Computed values

r2SCAN with HSE06 band edges run on ordered In0.125Al0.875N in Cm, No. 8, As_i, alloy with ordered site occupancies (remark: a lower state may be missing; the host's gap may be too narrow) finished: (+/0) CTL above the VBM = 2.27 eV, (+/0) CTL below the CBM = 2.26 eV
DFT-r2SCAN run on Rh5Si3 in Pbam, No. 55, r2SCAN-optimized geometry with lattice parameters c < a < b finished: areal ballistic conductance for transport normal to the (001) plane = 0.438 ×10¹⁵ S/m², areal ballistic conductance for transport normal to the (100) plane = 0.441 ×10¹⁵ S/m², areal ballistic conductance for transport normal to the (010) plane = 0.319 ×10¹⁵ S/m², areal ballistic conductance for transport normal to the (110) plane = 0.410 ×10¹⁵ S/m², areal ballistic conductance for transport normal to the (101) plane = 0.435 ×10¹⁵ S/m², areal ballistic conductance for transport normal to the (011) plane = 0.430 ×10¹⁵ S/m²